K₂GeAs₂ (No. 72), germanium-site vacancy; r²SCAN+rVV10 with HSE06 band edges; unpaired electrons (charge +2): 0.00; unpaired electrons (charge +1): 1; unpaired electrons (charge 0): 0.00
AlAgGe₂O₆ (No. 15), gallium on the germanium site; r²SCAN with HSE06 band edges (remark: further charges may be stable); unpaired electrons (charge 0): 1; unpaired electrons (charge -1): 0.00
C₈H₇KO₂S (No. 14), oxygen-site vacancy, Wyckoff position 4e at (0.1, 0.06, 0.66); r²SCAN+rVV10 with HSE06 band edges; unpaired electrons (charge +2): 0.00; unpaired electrons (charge +1): 1; unpaired electrons (charge 0): 0.00; unpaired electrons (charge -1): 1
Cs2RbInP2 (Ibam), Rb on In's site; r²SCAN+rVV10 with HSE06 band edges (remark: further charges may be stable); unpaired electrons (charge +2): 2; unpaired electrons (charge +1): 1; unpaired electrons (charge -1): 1; unpaired electrons (charge -2): 0.00
stannite Cu2CdSnS4 (I-42m), Ni on Sn's site; r²SCAN with HSE06 band edges; unpaired electrons (charge +2): 0.00; unpaired electrons (charge 0): 0.00; unpaired electrons (charge -1): 3
AlLaO₃ (No. 63), aluminum-site vacancy, direct coordinates 0 0.41 0.25, Wyckoff symbol 4c; r²SCAN with HSE06 band edges; unpaired electrons (charge +3): 0.00; unpaired electrons (charge +2): 1; unpaired electrons (charge +1): 2; unpaired electrons (charge -2): 1; unpaired electrons (charge -3): 0.00
ZnCd₂Se₂S (No. 36), iron on the zinc site; r²SCAN+rVV10 with HSE06 band edges; unpaired electrons (charge +1): 5; unpaired electrons (charge 0): 4
CdSbS₂Cl (No. 62), tellurium on the antimony site; r²SCAN with HSE06 band edges; unpaired electrons (charge +1): 0.00; unpaired electrons (charge 0): 1; unpaired electrons (charge -1): 0.00